Simulation summary

According to DFT-r2SCAN, an O vacancy holding one H in amorphous Al-Sn-Zn oxide (Al:Sn:Zn = 1:2:4) (charge +1, with H bonded to Sn at 1.78 Å, and 2.61 Å from the nearest O) (remark: a learned potential made the glass; this method's wavenumbers just missed their lab check) has a harmonic ν_max of H of 1651 cm-1 and a q_Bader(H) of -0.44 e.
According to DFT-r2SCAN, an O vacancy filled by one H in amorphous In-Si-Zn oxide, In:Si:Zn atomic ratio 3:1:2 (-1 charge state, H coordinated to one Zn (1.77 Å) and two In (2.06, 2.11 Å), nearest O 2.52 Å from H) (remark: a learned potential made the glass; this method's wavenumbers just missed their lab check) has a harmonic ν_max of H of 1339 cm-1 and a q_Bader(H) of -0.48 e.
According to DFT-r2SCAN, an O vacancy filled by one H in amorphous Ga-Sn-Zn oxide, Ga:Sn:Zn atomic ratio 1:2:4 (charge state +1, H bonded to Sn (1.83 Å) and Zn (1.92 Å), closest O 2.38 Å away from H) (remark: a learned potential made the glass; this method's wavenumbers just missed their lab check) has a harmonic ν_max of H of 1476 cm-1 and a q_Bader(H) of -0.42 e.
According to DFT-r2SCAN, interstitial hydrogen in amorphous tin zinc oxide (Sn:Zn = 1:1) (total charge -1, r(H–Zn)₁ = 1.58 Å, r(H–Zn)₂ = 1.67 Å, r(H···O) = 2.47 Å to the nearest O) (remark: a learned potential made the glass; this method's wavenumbers just missed their lab check) has a harmonic ν_max of H of 1908 cm-1 and a q_Bader(H) of -0.41 e.
According to DFT-r2SCAN, interstitial hydrogen in amorphous indium titanium oxide (In:Ti = 5:1) (total charge -1, r(H–In)₁ = 1.87 Å, r(H–In)₂ = 2.08 Å, r(H···O) = 2.43 Å to the nearest O) (remark: a learned potential made the glass; this method's wavenumbers just missed their lab check) has a harmonic ν_max of H of 1474 cm-1 and a q_Bader(H) of -0.48 e.
At the DFT-r2SCAN level, an O vacancy holding one H in amorphous In-W-Zn oxide (In:W:Zn = 3:1:2) (charge +1, with H bonded to Zn at 1.65 Å, In at 2.02 Å, and 2.71 Å from the nearest O) (remark: a learned potential made the glass; this method's wavenumbers just missed their lab check) shows a harmonic ν_max of H of 1467 cm-1 and a q_Bader(H) of -0.44 e.
At the DFT-r2SCAN level, interstitial hydrogen in amorphous indium hafnium oxide (In:Hf = 5:1) (total charge -1, r(H–In)₁ = 1.82 Å, r(H–In)₂ = 2.04 Å, r(H···O) = 2.44 Å to the nearest O) (remark: a learned potential made the glass; this method's wavenumbers just missed their lab check) shows a harmonic ν_max of H of 1646 cm-1 and a q_Bader(H) of -0.47 e.
According to DFT-r2SCAN, one H trapped in an O vacancy in amorphous SnO2 (total charge +1, r(H–Sn)₁ = 1.76 Å, r(H–Sn)₂ = 2.08 Å, r(H···O) = 2.24 Å to the nearest O) (remark: a learned potential made the glass; this method's wavenumbers just missed their lab check) has a harmonic ν_max of H of 1750 cm-1 and a q_Bader(H) of -0.41 e.